DFT results

Li5CuO2S (space group P4/mmm), N substituting for S, 1 in 4
functional: r2SCAN+rVV10
remark: doubtful
net spin magnetization integrated over the cell: 1 μB

Y2O3 (space group R-3c), neutral H interstitial, 30-atom cell
functional: GGA-PBE
net spin magnetization integrated over the cell: 1 μB
max. atomic spin moment m_s: 0.243 μB

K2GeAs2 (space group Ibam), neutral arsenic vacancy, 30-atom simulation cell
functional: PBE+D3(BJ)
net spin magnetization integrated over the cell: 1 μB
max. atomic spin moment m_s: 0.290 μB

β-trisilicon tetranitride, bismuth substituting for silicon, 1 out of 12
functional: PBE+D3(BJ)
remark: doubtful
net spin magnetization integrated over the cell: 0.500 μB
max. atomic spin moment m_s: 0.090 μB

Ga2AlInO6 (space group R3), cadmium substituting for gallium (site 2 of 2), 1 out of 8
functional: GGA-PBEsol
net spin magnetization integrated over the cell: 0.998 μB
max. atomic spin moment m_s: 0.086 μB

B3 beryllium selenide, arsenic substituting for selenium, 1 out of 27
functional: GGA-PBEsol
remark: doubtful
net spin magnetization integrated over the cell: 0.249 μB
max. atomic spin moment m_s: 0.042 μB

NaBeAs (space group P63/mmc), Fe substituting for Be, 1 in 8
functional: r²SCAN
net spin magnetization integrated over the cell: 4 μB
max. atomic spin moment m_s: 3.244 μB

CuGaW2O8 (space group P2), neutral copper-on-tungsten antisite defect (6-fold site), 24-atom simulation cell
functional: GGA-PBE
net spin magnetization integrated over the cell: 0.998 μB
max. atomic spin moment m_s: 0.671 μB

vacancy-ordered double perovskite cesium hexabromoplatinate(IV) (space group Fm-3m), neutral bromine vacancy, 36-atom simulation cell
functional: SCAN
net spin magnetization integrated over the cell: 1 μB
max. atomic spin moment m_s: 0.466 μB

2H-moly disulfide, neutral interstitial molybdenum, 24-atom simulation cell
functional: LDA
net spin magnetization integrated over the cell: 0.001 μB
max. atomic spin moment m_s: 0.001 μB

Si2GeO6 (space group C2), gallium substituting for silicon, 1 out of 8
functional: vdW-DF-C09
net spin magnetization integrated over the cell: 1 μB
max. atomic spin moment m_s: 0.174 μB

In2AlN3 (space group P3m1), Pb substituting for Al (site 2 of 2), 1 in 6
functional: PBE+D3(BJ)
remark: doubtful: the moment doesn't fit the electron count, so bands are partly filled on this k-mesh
net spin magnetization integrated over the cell: 0.875 μB
max. atomic spin moment m_s: 0.148 μB

LuGa2AlO6 (space group R3), magnesium substituting for aluminum, 1 out of 4
functional: PBE+D3(BJ)
net spin magnetization integrated over the cell: 1 μB
max. atomic spin moment m_s: 0.092 μB

BaSrTi2O6 (space group Cm), P substituting for O (site 3 of 4), 16.7% P
functional: GGA-PBEsol
remark: doubtful: the moment doesn't fit the electron count, so bands are partly filled on this k-mesh
net spin magnetization integrated over the cell: 0.875 μB
max. atomic spin moment m_s: 0.293 μB

Mg3Cd2ZnSe6 (space group Cm), P substituting for Se (site 5 of 6), 5.56% P
functional: LDA
net spin magnetization integrated over the cell: 0.917 μB
max. atomic spin moment m_s: 0.403 μB

MgAu2TiGe2 (space group R3m), antimony substituting for germanium (10-fold site), 1 out of 8
functional: mBJ
remark: doubtful
net spin magnetization integrated over the cell: 0.134 μB
max. atomic spin moment m_s: 0.046 μB